Simulation summary

Crystal & Symmetry & System & Method & Remark & Result \\
\hline
tetragonal SrHfO3 & I4/mcm & Ta substituting for Hf, 25% Ta & AM05 & - & calculated gap between filled and empty levels 0.000 eV \\
Ga6As5Sb & Pmm2 & - & SCAN & - & calculated gap between filled and empty levels 0.193 eV \\
ordered Rb₀.₅K₀.₅SnBi & P3m1 & Te_Bi (site 2 of 2), 1 in 8 & mBEEF & - & calculated gap between filled and empty levels 0.000 eV \\
S₈SnTiZr₂ & P2/m & Te_S (site 2 of 4), 1 in 16 & r²SCAN+D3(BJ)-ATM+SOC & - & calculated gap between filled and empty levels 0.000 eV \\
enargite-type copper selenophosphate & - & Hg_Cu (site 1 of 2), 1 in 12 & DFT (r2SCAN) & - & calculated gap between filled and empty levels 0.000 eV \\
CdPbS₄Sn₂ & Pm & neutral Vac_S (next to 4 Pb and 2 Sn), 32-atom cell & PBEsol0 & - & calculated gap between filled and empty levels 0.712 eV \\
ilmenite NiTiO$_3$ & - & K dopant on a Ti site, site fraction 1/8 & RS-DDH & not the ground state & calculated gap between filled and empty levels 1.405 eV; net spin moment of the cell 13 μB; largest spin moment on one atom 1.699 μB \\
F₅VZn & C2/c & - & hybrid DFT (HSE06) & - & calculated gap between filled and empty levels 3.553 eV; largest spin moment on one atom 1.879 μB \\
AuCrF₆ & R-3 & neutral Fᵢ, 32-atom cell & AK13 & doubtful: the moment doesn't fit the electron count, so bands are partly filled on this k-mesh & calculated gap between filled and empty levels 0.000 eV \\
In₇Se₈V & P-6m2 & close pair & r²SCAN0 & - & calculated gap between filled and empty levels 1.750 eV \\
AlAsGa₅Sb₅ & Pm & - & SCAN+rVV10 & - & calculated gap between filled and empty levels 0.021 eV \\
GeSi₈Sn₃ & P3m1 & neutral Vac_Si (site 3 of 8), 48-atom cell & HISS & doubtful: the moment doesn't fit the electron count, so bands are partly filled on this k-mesh & calculated gap between filled and empty levels 0.000 eV; net spin moment of the cell 1.5 μB; largest spin moment on one atom 0.295 μB \\
In2BAs3 & P3m1 & neutral B vacancy (site 2 of 2), 48-atom cell & MS1 & - & calculated gap between filled and empty levels 0.000 eV \\
PbSSeSn & P2₁/m & P_Se, 1 in 8 & hybrid DFT (HSE06) & - & calculated gap between filled and empty levels 0.000 eV \\
delafossite CuInO2 & R-3m & P substituting for O, 1 in 14 & B3PW91 & - & calculated gap between filled and empty levels 0.000 eV; net spin moment of the cell 1 μB; largest spin moment on one atom 0.143 μB \\
GeIn₂O₇Si & Cm & Pb_In, 1 in 6 & DD-r²SCANH & - & calculated gap between filled and empty levels 2.240 eV; net spin moment of the cell 1 μB; largest spin moment on one atom 0.227 μB \\
H₂O₆P₂Zr & - & N_O in a sheet, 1 in 18 & HISS & - & calculated gap between filled and empty levels 3.832 eV; net spin moment of the cell 1 μB; largest spin moment on one atom 0.578 μB \\
CaMg₆O₈Zn & P4/mmm & neutral Vac_O (next to 2 Ca, 2 Mg and 2 Zn), 32-atom cell & DD-r²SCANH & - & calculated gap between filled and empty levels 2.842 eV \\
ordered In₀.₅Al₀.₅As₀.₂₅Sb₀.₇₅ & C2 & Pb_In, 1 in 8 & DFT (LDA) & - & calculated gap between filled and empty levels 0.000 eV \\
As₂K₂Pt & C2/c & neutral Asᵢ, 30-atom cell & DFT (LDA) & - & calculated gap between filled and empty levels 0.000 eV \\
AlCaGaS₄ & C2/c & Sn_Ga, 1 in 6 & SCAN0 & - & calculated gap between filled and empty levels 1.759 eV; net spin moment of the cell 1 μB; largest spin moment on one atom 0.209 μB \\
Cd₅HgS₆ & P2 & Bi_S (next to 4 Cd), 1 in 12 & DD-RSH-CAM & - & calculated gap between filled and empty levels 0.000 eV \\
mcbirneyite (copper(II) orthovanadate) & - & Sn_V, 1 in 4 & GW (G0W0 from r²SCAN) & - & calculated gap between filled and empty levels 1.208 eV \\
Ga7PAs4Sb2 & C2 & - & optB86b-vdW & - & calculated gap between filled and empty levels 0.058 eV \\
Föppl-structure dilithium peroxide & - & As_O, 25% As & HSEsol & - & calculated gap between filled and empty levels 0.000 eV; net spin moment of the cell 0.919 μB; largest spin moment on one atom 0.441 μB \\
ordered W₀.₅Mo₀.₅S₁.₅Te₀.₅ & R3m & neutral Te_Mo, 54-atom cell & r²SCAN+D3(BJ)-ATM & - & calculated gap between filled and empty levels 0.108 eV \\
titanium trisulphide (TiS₃) & P2₁/m & Be_S (site 3 of 3), 1 in 24 & DD-r²SCANH & doubtful: the moment doesn't fit the electron count, so bands are partly filled on this k-mesh & calculated gap between filled and empty levels 0.000 eV; net spin moment of the cell 1 μB; largest spin moment on one atom 0.355 μB \\
21R-carborundum & R3m & S_C (site 6 of 7), 14.3% S & hybrid DFT (HSE06) & - & calculated gap between filled and empty levels 0.204 eV \\
ordered Ga₀.₇₅Al₀.₂₅Se₀.₆₂₅S₀.₃₇₅ & P3m1 & P_S (site 2 of 3), 1 in 9 & RS-DDH & - & calculated gap between filled and empty levels 0.946 eV; net spin moment of the cell 1 μB; largest spin moment on one atom 0.249 μB \\
HgZn3O4 & Pmn21 & - & hybrid DFT (HSE06) & - & calculated gap between filled and empty levels 1.230 eV \\
MgB$_4$ & Pnma & copper substitutional on boron (6-fold site), site fraction 1/32 & r²SCAN+rVV10 & - & calculated gap between filled and empty levels 0.000 eV \\
β-MgMoO4 & C2/m & Cu substituting for Mg (site 1 of 2), 1 in 4 & r²SCANh & - & calculated gap between filled and empty levels 2.466 eV; net spin moment of the cell 1 μB; largest spin moment on one atom 0.779 μB \\